crystal	system	theory	remark	result
SiO2 on Si3N4	N atom (bonded to 3 Si at 1.70 to 1.92 Å; 2.7 Å from the defect's centre; 1.0 Å into the amorphous Si3N4 from the interface) at an O vacancy (charge -1; spin moment 1 μB; 0.4 Å into the amorphous SiO2 from the interface) in a stack	PBEsol ΔSCF on HSE06 geometries	atoms' shifts narrowly missed their lab check; one small model of the interface; the carrier is trapped on other atoms nearby	initial-state part of the N 1s shift (relative to the mean line inside the amorphous Si3N4 without the defect) -0.78 eV; final-state (screening) part of the N 1s shift (relative to the mean line inside the amorphous Si3N4 without the defect) -0.05 eV
amorphous 1:1:2 indium-gallium-zinc oxide	O atom (neighbours Ga at 1.86 Å (which has 4 O), Zn at 1.94 Å (4 O), Zn at 2.01 Å (4 O), In at 2.32 Å (6 O)), defect-free, melt-quenched sample 7, broadened by 1 eV, energy scale aligned to the experimental peak of ZnO	r²SCAN with half a core hole	not checked against measurements; a learned potential made the glass	peak cross-section of the O K-edge absorption (1st of 2 peaks) 1.08 Mb; peak cross-section of the O K-edge absorption (2nd of 2 peaks) 1.55 Mb
interstitial H near the interface of HfO2 on GaAs(110)	1.7 Å into the amorphous HfO2 from interface 2, the lower (110) face of GaAs against HfO2, bonded to 1 O at charge +1, bonded to 1 Ga + 1 Hf at charge -1	HSE06 hybrid DFT	one site in one model; the H stays a proton, with its electrons on the stack's own atoms; its depth differs with its charge; this method missed its lab check	effective correlation energy U (charge 0) -1.34 eV
atomic F adsorbate on the NiSi (010) facet terminated by both Ni and Si	b < a < c setting, F coverage 1.7 nm⁻², lowest-energy site	rev-vdW-DF2	-	largest displacement of a host atom 0.09 Å; strain energy of the host lattice 0.07 eV
Ge(100)(2×1) with 0.5 ML OH and 0.5 ML H paired on each dimer, with OH confined to one side of the row	N atom (in N2, which has no bond to the surface; bonded to N; accepting an H bond from O; one of 2 alike) of reacted N2O (split into N2 (with no bond to the surface) and O (on Ge)), 0.78 nm⁻² coverage	r²SCAN on r²SCAN+rVV10 geometries	other products may be lower; less sure, as electrons probably drifted into a level that the hole pulls down; a charge-transfer final state, so the main line may lie higher	Bader charge of N (with the core hole, counting its charge) -0.64 e; adsorbate's gain of Bader electrons with the core hole (which overstates the charge transfer) 0.63
gas-phase dissociative electron attachment e⁻ + MgCp(OSiMe3) → Mg(OSiMe3) + Cp⁻	-	B2GP-PLYP-D3(BJ)//ωB97X-D3(BJ)	not checked against measurements	thermochemical threshold energy at 0 K 1.72 eV
amorphous Y2Si2O7	one He atom, at one cell's bottleneck, in a ring of 2 Y, 2 Si and 4 O atoms, centred 1.42 Å from the nearest atom of the undisturbed glass, closest contact He to O 2.04 Å, at the transition state	r²SCAN+rVV10	a learned potential made the glass; bonds of the glass change	harmonic wavenumber of the guest with the glass held still (highest mode) 810 cm-1; harmonic wavenumber of the guest with the glass held still (2nd highest mode) 360 cm-1
amorphous In-Ga-Zn oxide (In:Ga:Zn = 1:3:2)	O atom (bonded to 1 In, 1 Ga and 1 Zn at 1.83 to 2.06 Å), defect-free, quenched sample 6	HSE06 on r²SCAN geometries	such values missed their lab check; a learned potential made the glass	quadrupole coupling C_Q of ¹⁷O 6.26 MHz